First-principles data

| Crystal | Space group | Method | Remark | Alloy formation enthalpy from the I4/mmm parent compounds CaPd2Au4 and CaPt2Au4 [meV atom⁻¹] |
|---|---|---|---|---|
| intermetallic CaPdPtAu4 | I-4m2, tetragonal | LDA | doubtful: it includes the strain energy of another functional's geometry | -1.049 |